ωB97X-V predicts that the transition state of the gas-phase ligand exchange WBr5 + Al(CH3)3 → W(CH3)Br4 + Al(CH3)2Br (doublet path) has a bond-forming Al···Br distance of 2.78 angstrom and a MBO(Al···Br) for the bond being formed of 0.24.

ωB97X-D3(BJ) gives the transition structure for formation of MoH2(O)2 and AlH2Br via gas-phase ligand exchange of MoH(O)2Br with AlH3 (singlet PES, step 2/2) a distance between the Al and Br atoms that become bonded in the reaction of 4.53 angstrom and an Al-Br MBO (bond formed on reaction) of 0.00.

ωB97X-D3(BJ) gives the transition state of the gas-phase ligand exchange SiBr3CH3 + Al(CH3)3 → SiBr2(CH3)2 + Al(CH3)2Br (singlet path) a bond-forming Al···Br distance of 2.44 angstrom and a MBO(Al···Br) for the bond being formed of 0.56.